Relaxed structures from a DFT study of N on O's site near the interface of amorphous Al2O3 on amorphous InGa3Zn2O8

They can include metastable forms and reference structures, such as a clean host or a free molecule. Learned potentials proposed many of the starting structures, and made any amorphous part.

A periodic cell (Al52Ga30In10NO157Zn20, charge +5), relaxed in r2SCAN:
270
Lattice="11 0 0 0 11 0 0 0 25.3497" pbc="T T T"
Al 0.577 0.783 0.016
O 7.939 9.437 0.256
O 0.379 9.912 0.311
Ga 8.461 3.973 0.412
O 5.578 7.038 0.443
In 2.544 3.872 0.536
Zn 7.71 0.369 0.742
Zn 3.682 0.66 0.755
Ga 3.525 7.284 1.021
Ga 9.679 9.113 0.954
Ga 5.552 5.125 1.071
O 5.813 3.133 1.235
O 9.117 5.492 1.207
O 1.65 7.758 1.224
O 3.718 5.413 1.27
In 0.139 6.219 1.341
O 3.064 2.245 1.714
O 9.048 2.783 1.656
O 3.398 10.035 1.707
Zn 10.99 2.857 1.824
O 0.457 0.991 1.851
Zn 1.532 9.715 1.957
O 6.328 0.319 2.139
O 9.084 10.58 2.141
O 0.927 4.438 2.326
O 9.943 7.824 2.345
Ga 6.071 2.035 2.655
O 6.082 5.492 2.828
Zn 8.409 6.433 2.8
O 4.071 7.773 2.765
O 7.261 8.007 2.825
Ga 10.355 0.356 3.245
Zn 8.757 3.621 3.367
Ga 5.726 7.263 3.412
Ga 3.962 9.829 3.437
In 7.372 9.989 3.417
Ga 2.878 1.978 3.496
O 0.465 9.821 3.637
O 0.996 6.696 3.794
O 7.326 2.412 3.94
O 4.695 2.51 3.884
Zn 4.821 4.534 3.912
Ga 10.782 8.078 3.986
O 2.952 0.295 4.114
Ga 1.354 4.804 4.102
Zn 2.833 7.14 4.249
O 10.046 1.89 4.287
O 8.761 5.245 4.303
O 5.534 9.719 4.377
O 1.833 2.961 4.594
O 3.196 5.256 4.721
O 8.74 10.67 4.888
O 3.08 8.87 5.006
Ga 8.336 1.498 5.227
O 5.376 7.215 5.222
Zn 1.731 10.296 5.158
Ga 5.501 2.413 5.596
O 5.915 4.224 5.621
O 10.057 7.971 5.632
O 0.558 4.708 5.821
Zn 10.701 2.935 5.873
Ga 4.745 8.852 5.981
O 6.693 1.131 6.138
In 7.805 4.986 6.183
Zn 4.778 5.836 6.348
O 8.761 2.885 6.478
In 2.443 3.829 6.572
Zn 10.751 6.306 6.607
O 4.043 2.41 6.737
In 9.106 9.53 6.662
O 0.612 10.282 6.668
O 4.579 10.455 6.983
O 7.069 9.116 7.16
O 0.935 2.448 7.411
Ga 6.365 10.796 7.429
O 9.161 5.77 7.473
O 1.335 7.052 7.454
O 6.299 5.982 7.596
Zn 1.53 0.607 7.692
O 3.672 5.085 7.722
O 4.246 8.039 7.738
Ga 0.864 8.75 7.763
O 8.752 0.226 8.025
Ga 4.435 1.883 8.444
In 7.999 2.229 8.42
O 10.117 8.901 8.464
Zn 2.917 6.746 8.617
Ga 3.867 9.778 8.637
O 6.117 1.169 8.711
In 6.186 7.802 8.753
O 3.115 0.721 8.87
Ga 5.403 4.805 8.898
O 2.053 9.464 8.923
O 7.106 4.027 9.037
Ga 0.328 2.727 9.174
Zn 8.771 5.153 9.251
O 9.606 3.227 9.458
O 4.495 3.272 9.645
O 5.497 9.688 9.601
O 0.195 0.87 9.676
O 1.617 3.941 9.705
Ga 9.546 10.91 9.711
O 4.859 6.302 9.878
O 7.804 7.243 9.927
Ga 9.513 7.893 9.876
Zn 1.852 0.045 10.303
O 10.154 6.245 10.278
O 8.185 0.992 10.528
Zn 6.278 0.228 10.551
O 2.231 6.956 10.583
Ga 3.047 3.324 10.75
O 9.719 9.47 10.95
In 0.843 5.427 11.055
O 2.945 9.874 11.316
O 2.402 1.776 11.52
In 9.092 2.606 11.55
Ga 4.259 6.431 11.613
Zn 7.699 6.336 11.695
Ga 2.098 8.378 11.809
O 10.969 3.542 11.852
O 3.388 4.713 11.944
O 5.274 1.045 12.004
O 8.216 4.502 12.069
O 5.932 6.944 12.327
Zn 3.612 0.239 12.488
O 10.22 1.157 12.811
Ga 1.014 1.575 12.765
Ga 9.732 9.124 12.779
O 3.364 7.521 12.887
O 0.546 8.375 12.943
O 8.389 7.848 12.976
O 0.686 5.655 13.207
Ga 6.135 1.885 13.339
Ga 6.6 8.299 13.437
O 1.895 0.101 13.502
O 5.919 3.712 13.519
Al 0.002 4.096 13.52
O 7.976 2.208 13.627
Zn 4.049 4.147 13.618
Al 7.763 4.122 13.721
O 6.534 10.09 13.732
O 1.159 2.878 14.053
Al 0.692 7.078 14.183
O 9.583 10.085 14.371
Ga 9.37 1.04 14.531
O 9.553 4.189 14.544
Al 3.678 7.544 14.625
O 7.442 5.635 14.692
O 4.096 5.716 14.888
O 5.432 1.359 15.04
O 5.597 7.658 14.961
O 3.283 9.284 15.104
Al 1.915 10.464 15.11
O 10.285 7.285 15.216
O 2.05 6.861 15.271
Al 6.42 10.855 15.277
O 3.226 3.428 15.428
Al 5.778 5.876 15.385
Al 8.723 6.526 15.59
Al 1.499 2.541 15.778
Al 2.544 5.166 15.783
Al 9.879 8.994 15.761
O 7.965 0.569 15.896
O 10.386 2.013 15.91
O 2.207 0.941 16.034
Al 4.746 2.696 16.053
O 0.861 4.326 16.137
O 8.244 8.202 16.145
O 0.56 9.679 16.052
O 5.853 4.093 16.217
Al 10.105 3.788 16.261
O 5.768 9.771 16.494
Al 4.075 9.373 16.689
O 8.91 5.133 16.885
Al 6.571 8.176 16.907
O 6.534 6.371 17.013
Al 7.173 4.764 17.142
O 4.234 7.758 17.281
Al 7.961 1.099 17.549
O 2.745 5.297 17.538
O 4.314 1.962 17.579
O 2.918 10.196 17.645
O 1.577 2.547 17.782
O 7.604 2.901 17.767
Al 1.123 9.62 17.768
Al 2.689 1.007 17.869
Al 2.886 6.975 18.04
O 10.277 3.478 18.148
Al 1.34 4.35 18.207
O 1.447 7.955 18.183
O 6.489 0.516 18.27
O 10.255 9.093 18.343
O 9.402 0.823 18.491
Al 10.965 1.832 18.516
O 0.244 5.757 18.535
O 0.93 0.205 18.603
O 6.974 8.638 18.616
N 7.069 3.688 18.768
Al 9.69 5.042 18.921
Al 10.843 7.46 18.983
Al 5.149 1.519 19.082
O 8.96 6.689 19.142
O 6.116 3.223 19.43
Al 6.524 10.197 19.463
Al 9.578 10.315 19.453
O 3.483 0.915 19.636
O 3.348 6.744 19.728
Al 7.526 7.432 19.823
O 1.893 4.199 20.025
O 4.981 9.471 20.008
O 5.935 6.54 20.126
O 0.491 1.889 20.247
Al 4.631 7.784 20.35
O 8.055 10.306 20.337
Al 1.046 0.145 20.486
O 5.899 0.899 20.573
O 2.186 9.692 20.598
O 9.807 4.689 20.652
O 0.226 7.471 20.713
Al 3.764 10.527 20.743
Al 2.877 5.429 20.798
O 10.523 10.347 20.905
Al 1.344 2.992 21.256
O 7.436 8.049 21.448
O 4.317 4.585 21.461
Al 5.828 5.51 21.528
Al 0.091 5.82 21.569
Al 1.781 8.127 21.596
Al 6.853 1.532 21.888
O 3.743 8.059 21.879
O 1.84 6.222 21.955
Al 7.97 9.584 21.988
O 8.444 2.361 22.098
Al 9.005 4.247 22.185
O 7.348 4.963 22.234
O 1.189 0.442 22.259
O 2.761 2.468 22.278
O 0.424 3.96 22.397
O 4.022 10.93 22.487
Al 4.208 3.34 22.749
Al 10.838 10.274 22.741
O 7.006 10.929 22.749
O 9.849 6.004 22.826
O 5.777 2.542 22.857
O 9.373 9.194 22.972
Al 2.614 0.854 23.106
O 5.401 6.341 23.069
O 1.024 8.87 23.085
Al 4.386 7.756 23.49
Al 9.452 7.52 23.629
Al 5.428 10.699 23.592
Al 8.996 1.879 23.746
Al 6.922 5.817 23.774
O 10.227 0.642 23.995
O 9.421 3.674 24.043
O 5.561 9.007 24.041
Al 0.218 4.015 24.137
O 7.831 7.185 24.261
O 4.171 3.516 24.484
O 3.048 7.843 24.598
O 2.241 0.56 24.746
Al 5.82 2.555 24.815
Al 1.241 8.376 24.832
O 5.183 0.844 24.875
O 7.631 1.889 24.858
O 6.826 4.572 24.987
O 1.082 5.23 25.013
O 10.493 7.689 25.037
O 0.681 2.649 25.164
Al 6.737 8.246 25.199

A periodic cell (Al52Ga30In10NO157Zn20, charge +4, net moment 1 μB), relaxed in r2SCAN:
270
Lattice="11 0 0 0 11 0 0 0 25.3497" pbc="T T T"
Al 0.613 0.809 0.005
O 7.95 9.459 0.29
O 0.417 9.935 0.315
Ga 8.474 3.96 0.404
In 2.583 3.888 0.513
O 5.609 7.102 0.504
Zn 7.745 0.403 0.73
Zn 3.722 0.657 0.751
Ga 9.711 9.123 0.934
Ga 3.579 7.317 1.02
Ga 5.589 5.157 1.072
O 5.859 3.146 1.238
O 9.153 5.469 1.21
O 1.687 7.766 1.211
O 3.754 5.435 1.251
In 0.161 6.235 1.299
O 9.079 2.759 1.642
O 3.112 2.261 1.706
O 3.443 10.038 1.725
O 0.508 1.031 1.848
Zn 0.021 2.897 1.78
Zn 1.576 9.703 1.95
O 6.364 0.33 2.127
O 9.132 10.589 2.147
O 0.957 4.47 2.314
O 9.978 7.826 2.325
Ga 6.084 2.039 2.657
O 6.095 5.491 2.845
Zn 8.449 6.406 2.794
O 4.093 7.77 2.801
O 7.319 7.976 2.907
Ga 10.418 0.373 3.22
Zn 8.796 3.549 3.365
Ga 5.754 7.26 3.444
In 7.408 9.983 3.379
Ga 2.887 1.974 3.48
Ga 3.994 9.822 3.466
O 0.506 9.829 3.635
O 1.031 6.721 3.823
O 4.707 2.502 3.894
Zn 4.825 4.521 3.901
O 7.332 2.384 3.966
Ga 10.8 8.092 3.97
O 2.977 0.298 4.12
Ga 1.369 4.823 4.092
O 10.037 1.852 4.305
O 8.799 5.186 4.278
Zn 2.855 7.166 4.3
O 5.585 9.713 4.373
O 1.841 2.967 4.572
O 3.216 5.261 4.741
O 8.695 10.633 4.928
O 3.158 8.883 5.058
Zn 1.78 10.285 5.181
Ga 8.319 1.449 5.257
O 5.435 7.191 5.269
Ga 5.493 2.396 5.617
O 5.911 4.217 5.63
O 10.025 7.947 5.591
O 0.55 4.701 5.798
Zn 10.699 2.927 5.852
Ga 4.88 8.868 6.019
In 7.82 4.932 6.129
O 6.688 1.148 6.226
Zn 4.734 5.813 6.331
O 8.771 2.848 6.495
In 2.412 3.826 6.571
Zn 10.723 6.293 6.585
In 8.988 9.423 6.64
O 0.594 10.286 6.639
O 4.025 2.436 6.75
O 4.605 10.473 7.008
O 6.942 9.044 7.12
O 0.9 2.47 7.424
O 9.116 5.761 7.434
O 1.306 7.059 7.413
O 6.259 5.928 7.649
Ga 6.392 10.785 7.563
Zn 1.443 0.61 7.71
O 3.62 5.108 7.737
Ga 0.816 8.753 7.723
O 4.249 8.021 7.774
O 8.557 0.127 8.05
In 7.948 2.235 8.413
O 10.059 8.87 8.416
Ga 4.376 1.867 8.452
Ga 3.831 9.782 8.614
Zn 2.827 6.785 8.657
O 6.075 1.235 8.773
In 6.128 7.787 8.84
O 3.063 0.696 8.856
O 7 4.122 8.913
Ga 5.214 4.796 8.929
O 2.02 9.432 8.896
Ga 0.26 2.737 9.187
Zn 8.748 5.184 9.228
O 9.522 3.234 9.46
O 0.133 0.842 9.593
O 5.519 9.748 9.552
O 4.4 3.253 9.668
Ga 9.478 10.894 9.711
O 1.547 3.928 9.753
O 4.804 6.302 9.932
O 7.779 7.202 9.921
Ga 9.485 7.88 9.865
Zn 1.802 0.009 10.298
O 10.125 6.235 10.258
O 8.156 1.003 10.522
Zn 6.25 0.263 10.599
O 2.136 6.921 10.596
Ga 2.964 3.294 10.806
O 9.714 9.449 10.921
In 0.764 5.409 11.14
O 2.91 9.817 11.286
O 2.336 1.704 11.491
In 9.066 2.579 11.614
Zn 7.702 6.295 11.739
Ga 4.273 6.372 11.697
Ga 2.072 8.325 11.84
O 10.899 3.56 11.901
O 5.229 1.022 12.042
O 3.386 4.667 11.985
O 8.137 4.452 12.092
O 5.932 6.898 12.369
Zn 3.601 0.146 12.497
O 10.225 1.091 12.774
Ga 1.012 1.489 12.802
Ga 9.735 9.059 12.757
O 3.366 7.498 12.903
O 8.36 7.832 12.912
O 0.518 8.292 12.954
O 0.633 5.614 13.28
Ga 6.126 1.823 13.393
O 1.897 0.005 13.497
Ga 6.601 8.237 13.511
O 7.972 2.112 13.587
O 5.916 3.647 13.591
Al 10.98 4.04 13.618
Zn 4.046 4.098 13.674
Al 7.758 4.076 13.785
O 6.472 10.028 13.768
O 1.183 2.821 14.025
Al 0.61 7.034 14.268
O 9.611 10.024 14.309
Ga 9.376 0.956 14.517
O 9.493 4.045 14.566
Al 3.66 7.49 14.657
O 7.449 5.583 14.757
O 4.089 5.694 14.916
O 5.598 7.609 15.043
O 5.475 1.31 15.091
O 3.268 9.228 15.14
Al 1.906 10.422 15.133
O 2.023 6.825 15.287
O 10.192 7.267 15.276
Al 6.446 10.79 15.33
O 3.208 3.388 15.405
Al 5.778 5.798 15.501
Al 1.388 2.482 15.787
Al 2.497 5.099 15.781
Al 8.611 6.53 15.813
Al 9.818 9.002 15.764
O 8.06 0.357 15.869
O 10.484 1.903 15.868
O 2.198 0.911 16.017
Al 4.725 2.67 16.05
O 0.527 9.664 16.047
O 0.807 4.268 16.11
O 8.178 8.265 16.16
Al 9.833 3.592 16.34
O 5.741 4.098 16.316
O 5.737 9.769 16.567
Al 4.055 9.351 16.725
O 8.113 2.941 16.849
Al 6.512 8.127 16.94
O 8.979 5.208 17.032
O 6.683 6.3 17.032
Al 7.239 4.495 17.173
O 4.261 7.739 17.35
Al 8.065 1.277 17.377
O 4.278 1.916 17.543
O 2.701 5.274 17.529
O 2.896 10.19 17.658
O 1.578 2.517 17.78
Al 1.091 9.635 17.765
Al 2.692 1.008 17.856
Al 2.849 6.947 18.026
O 6.587 0.73 18.207
O 10.372 3.508 18.204
Al 1.252 4.333 18.157
O 1.447 7.979 18.178
O 10.262 9.143 18.345
O 9.419 0.898 18.468
O 0.926 0.204 18.632
Al 10.992 1.845 18.555
O 0.276 5.807 18.579
O 6.965 8.681 18.614
Al 9.687 5.119 18.856
Al 5.16 1.638 19.046
Al 10.834 7.506 18.992
N 6.842 4.031 19.051
O 9.016 6.798 19.164
Al 6.551 10.319 19.349
O 5.78 3.458 19.383
Al 9.587 10.395 19.421
O 3.492 0.973 19.637
O 3.341 6.766 19.714
Al 7.558 7.504 19.825
O 1.906 4.204 20.016
O 5.017 9.552 19.977
O 5.943 6.651 20.156
O 0.512 1.893 20.28
Al 4.616 7.855 20.272
O 8.053 10.349 20.292
Al 1.06 0.157 20.496
O 5.932 0.989 20.514
O 9.803 4.763 20.617
O 2.218 9.726 20.607
O 0.24 7.546 20.722
Al 3.792 10.589 20.716
Al 2.88 5.445 20.774
O 10.51 10.391 20.912
Al 1.363 3.025 21.246
O 4.329 4.657 21.496
Al 5.841 5.592 21.528
Al 0.083 5.874 21.514
O 7.57 8.053 21.479
Al 1.802 8.153 21.579
Al 6.882 1.579 21.841
O 3.765 8.089 21.845
O 1.836 6.24 21.932
Al 8.02 9.634 21.941
O 8.472 2.402 22.087
Al 9.03 4.282 22.142
O 7.359 4.994 22.227
O 1.213 0.448 22.277
O 2.774 2.508 22.294
O 0.396 3.962 22.377
O 4.057 10.976 22.471
Al 4.237 3.374 22.737
Al 10.858 10.301 22.738
O 7.04 10.976 22.71
O 5.802 2.56 22.85
O 9.874 6.036 22.817
O 9.387 9.258 23.002
Al 2.643 0.884 23.099
O 5.442 6.395 23.099
O 1.046 8.889 23.082
Al 4.408 7.807 23.452
Al 9.465 7.561 23.595
Al 5.47 10.741 23.56
Al 9.022 1.915 23.727
Al 6.97 5.841 23.762
O 10.252 0.682 24.01
O 5.59 9.047 24.021
O 9.439 3.703 24.052
Al 0.234 4.045 24.113
O 7.864 7.21 24.281
O 4.208 3.53 24.481
O 3.09 7.881 24.592
O 2.281 0.588 24.747
Al 5.841 2.571 24.805
Al 1.275 8.395 24.815
O 5.224 0.856 24.874
O 7.66 1.929 24.853
O 6.846 4.615 24.997
O 1.117 5.25 24.992
O 10.514 7.717 25.019
O 0.719 2.682 25.154
Al 6.754 8.279 25.178

A periodic cell (Al52Ga30In10NO157Zn20, charge +4, net moment 1 μB), relaxed in r2SCAN:
270
Lattice="11 0 0 0 11 0 0 0 25.3497" pbc="T T T"
O 5.774 6.956 0.193
O 7.964 9.541 0.21
O 0.356 9.973 0.288
Ga 8.476 4.067 0.407
In 2.528 3.907 0.567
Zn 3.69 0.707 0.71
Zn 7.706 0.447 0.77
Ga 3.396 7.339 0.978
Ga 9.66 9.164 0.951
Ga 5.535 5.135 1.109
O 3.714 5.508 1.181
O 9.084 5.59 1.211
O 1.578 7.819 1.171
O 5.753 3.152 1.276
In 0.105 6.265 1.361
O 3.035 2.26 1.724
O 9.034 2.872 1.662
O 3.359 10.099 1.69
O 0.422 1.012 1.823
Zn 10.972 2.876 1.807
Zn 1.493 9.842 1.942
O 6.309 0.35 2.158
O 9.059 10.626 2.151
O 0.922 4.448 2.307
O 9.919 7.886 2.345
Ga 6.048 2.062 2.69
O 4.059 7.81 2.669
O 6.042 5.559 2.839
Zn 8.378 6.482 2.837
O 7.231 8.053 2.791
Ga 10.329 0.396 3.256
Zn 8.743 3.663 3.398
Ga 5.693 7.344 3.423
Ga 3.929 9.851 3.413
In 7.353 10.022 3.436
Ga 2.878 1.997 3.511
O 0.448 9.868 3.635
O 0.958 6.706 3.726
O 7.325 2.438 3.945
O 4.681 2.543 3.915
Zn 4.843 4.588 3.987
Ga 10.777 8.114 3.984
O 2.949 0.31 4.129
Ga 1.334 4.792 4.094
Zn 2.819 7.125 4.194
O 10.025 1.928 4.293
O 8.706 5.286 4.336
O 5.5 9.644 4.341
O 1.807 2.946 4.606
O 3.143 5.253 4.65
O 3.025 8.861 4.948
O 8.737 10.691 4.892
Ga 8.314 1.514 5.242
O 5.273 7.183 5.203
Zn 1.714 10.319 5.173
Ga 5.476 2.424 5.631
O 10.039 7.983 5.623
O 5.908 4.229 5.667
O 0.531 4.708 5.803
Zn 10.671 2.941 5.918
Ga 4.654 8.806 5.975
O 6.648 1.091 6.087
In 7.788 5.008 6.258
Zn 4.766 5.853 6.446
O 8.731 2.871 6.513
In 2.42 3.827 6.58
Zn 10.736 6.31 6.606
In 9.116 9.551 6.681
O 0.589 10.264 6.676
O 4.024 2.4 6.765
O 4.524 10.415 6.952
O 7.08 9.128 7.168
O 0.928 2.435 7.435
O 1.329 7.042 7.44
Ga 6.301 10.773 7.387
O 9.189 5.742 7.521
O 6.302 5.978 7.667
O 4.21 8.004 7.75
Zn 1.502 0.571 7.754
O 3.615 5.064 7.759
Ga 0.847 8.724 7.779
O 8.837 0.232 8.037
Ga 4.431 1.885 8.477
In 8.015 2.183 8.479
O 10.102 8.866 8.495
Ga 3.842 9.752 8.638
O 6.116 1.135 8.687
Zn 2.858 6.688 8.69
In 6.177 7.794 8.768
O 3.129 0.703 8.894
O 2.027 9.487 8.908
Ga 5.444 4.798 8.959
O 7.117 3.964 9.105
Ga 0.346 2.695 9.209
Zn 8.773 5.071 9.265
O 9.627 3.175 9.52
O 5.474 9.673 9.577
O 0.234 0.835 9.7
O 4.498 3.267 9.675
Ga 9.594 10.852 9.729
O 1.593 3.927 9.778
O 4.832 6.28 9.948
Ga 9.485 7.869 9.918
O 7.749 7.331 10.02
Zn 1.887 0.015 10.357
O 10.005 6.187 10.418
Zn 6.299 0.172 10.538
O 8.207 0.917 10.54
O 2.015 6.927 10.557
Ga 3.05 3.324 10.788
O 9.8 9.432 10.994
In 0.74 5.372 11.144
O 2.954 9.785 11.323
O 2.445 1.746 11.54
In 9.129 2.497 11.617
Zn 7.888 6.237 11.725
Ga 4.452 6.303 11.741
Ga 2.139 8.267 11.83
O 5.33 0.9 12.049
O 10.986 3.462 11.959
O 3.45 4.665 12.008
O 8.272 4.373 12.148
Zn 3.651 0.135 12.501
O 6.095 6.752 12.459
Ga 1.056 1.552 12.794
Ga 9.832 9.068 12.829
O 10.274 1.055 12.866
O 3.48 7.455 12.873
O 8.511 7.764 12.993
O 0.619 8.312 13.018
O 0.594 5.604 13.291
Ga 6.172 1.746 13.396
O 1.949 0.062 13.504
O 5.944 3.579 13.509
Ga 6.745 8.156 13.522
O 8.008 2.051 13.689
Zn 4.049 3.995 13.677
Al 10.996 4.017 13.655
Al 7.801 3.977 13.791
O 6.574 9.928 13.848
O 1.208 2.824 14.099
Al 0.676 7.025 14.274
O 9.644 9.981 14.438
Ga 9.437 0.911 14.604
Al 3.724 7.458 14.647
O 9.538 4 14.659
O 7.52 5.496 14.75
O 4.124 5.631 14.884
O 5.678 7.532 15.034
O 5.481 1.195 15.096
O 3.371 9.244 15.089
Al 1.971 10.418 15.105
O 2.097 6.806 15.263
Al 5.817 5.643 15.378
O 10.305 7.224 15.352
Al 6.516 10.724 15.374
O 3.246 3.352 15.465
Al 8.738 6.44 15.73
Al 1.461 2.476 15.838
Al 2.562 5.107 15.825
Al 9.887 8.931 15.896
O 8.072 0.343 15.992
O 10.535 1.88 15.983
O 0.651 9.603 16.042
O 2.261 0.886 16.054
Al 4.735 2.545 16.052
O 5.839 3.908 16.143
O 0.881 4.267 16.189
O 8.185 8.107 16.154
Al 9.878 3.562 16.421
Al 4.105 9.334 16.689
O 5.832 9.722 16.702
Al 6.429 7.88 16.788
O 6.542 6.097 16.992
O 8.136 2.918 17.071
Al 7.237 4.436 17.094
O 8.969 5.188 17.066
O 4.287 7.685 17.181
Al 8.049 1.248 17.506
O 4.331 1.873 17.611
O 2.752 5.325 17.58
Al 1.202 9.596 17.75
O 2.975 10.149 17.667
O 1.654 2.507 17.824
Al 2.728 0.96 17.893
Al 3.009 6.977 18.134
O 10.427 3.504 18.244
Al 1.297 4.354 18.155
O 10.281 9.081 18.182
O 6.575 0.622 18.34
O 1.547 7.961 18.274
O 9.46 0.878 18.496
Al 0.037 1.83 18.532
O 0.273 5.803 18.546
O 6.827 8.261 18.494
O 0.972 0.179 18.609
O 4.973 4.26 18.767
N 6.111 4.318 18.906
Al 9.715 5.097 18.899
Al 6.518 9.932 18.856
Al 10.882 7.478 18.966
Al 5.144 1.475 19.118
O 9.059 6.792 19.242
Al 9.595 10.318 19.309
O 3.583 0.791 19.714
O 3.644 6.825 19.79
Al 7.537 7.351 19.812
O 5.056 9.572 19.825
O 1.918 4.306 20.031
O 7.987 10.064 19.954
O 6.109 6.323 20.166
O 0.576 1.915 20.261
O 6.078 2.269 20.313
Al 1.025 0.168 20.485
Al 5.049 7.872 20.502
O 2.082 9.679 20.569
O 9.775 4.744 20.662
O 0.203 7.52 20.705
Al 2.973 5.517 20.773
Al 3.728 10.298 20.762
O 10.439 10.429 20.821
Al 1.385 3.086 21.228
O 6.869 8.247 21.277
O 4.303 4.588 21.528
Al 0.138 5.848 21.531
Al 5.849 5.436 21.625
Al 1.702 8.185 21.554
Al 7.77 9.687 21.709
Al 6.864 1.904 21.781
O 3.869 8.411 21.811
O 1.921 6.365 21.899
O 8.489 2.533 22.133
Al 8.973 4.422 22.241
O 1.139 0.397 22.261
O 2.726 2.484 22.288
O 4.024 0.024 22.418
O 6.872 0.132 22.355
O 0.513 4.089 22.389
O 7.321 5.061 22.458
O 9.177 9.23 22.722
Al 10.704 10.314 22.658
Al 4.167 3.346 22.788
O 9.888 6.09 22.784
O 5.772 2.628 22.955
O 5.29 6.468 22.995
O 0.881 8.882 23.046
Al 2.575 0.862 23.056
Al 4.384 7.946 23.44
Al 9.434 7.613 23.536
Al 5.455 10.866 23.479
Al 9.005 1.979 23.748
O 10.177 0.669 23.955
Al 6.694 5.992 23.994
O 5.599 9.17 24
O 9.458 3.769 24.076
Al 0.249 4.082 24.125
O 7.816 7.303 24.106
O 4.123 3.548 24.521
O 3.04 7.989 24.564
O 2.236 0.589 24.713
Al 5.83 2.626 24.844
Al 1.167 8.459 24.799
O 5.212 0.898 24.859
O 7.645 1.93 24.859
O 6.792 4.566 25.033
O 1.073 5.293 25.04
O 10.414 7.791 24.995
O 0.679 2.684 25.13
Al 6.79 8.366 25.097
Al 0.565 0.823 25.319
